Computed values

According to HSE06+D3, (NH4)8(ClO4)(IO4)7 (space group #81) has a cell volume per atom of 11.0 Å³/atom.
At the r²SCAN level, SrNi2P4 (space group #139) shows a cell volume per atom of 16.9 Å³/atom.
At the HSE06+D3 level, ZnAlAsSe (space group R3m) shows a formation energy of -0.69 eV/atom.
At the r²SCAN level, CsSc3O5 (space group Pmmm) shows a modulus of elasticity in shear of 43 GPa and a Young's modulus E of 111 GPa.